Calculated properties

## bilayer of PtSSe (S-Pt-Se from the bottom) on PtSSe (Se-Pt-S from the bottom) with its upper layer shifted 1/6 of the cell's long diagonal from AcB BaC stacking, sites lettered from the bottom, anions in capitals, AcB CbA is at 1/3
r2SCAN+rVV10 results
remark: not checked against measurements
energy relative to AcB CbA stacking: 54.25 meV per unit cell
interlayer spacing between the facing atomic planes: 3.372 Å

## a bilayer of BiTeCl (Te-Bi-Cl from the bottom) on BiTeCl (Cl-Bi-Te from the bottom) in AcB AcB stacking, sites lettered from the bottom, anions in capitals
r2SCAN+rVV10 results
remark: not checked against measurements
energy relative to AcB CbA stacking: -8.89 meV per unit cell
interlayer spacing between the facing atomic planes: 3.273 Å
interlayer shear mode of rigid layers: 14.0 cm-1
interlayer breathing mode of rigid layers: 22.1 cm-1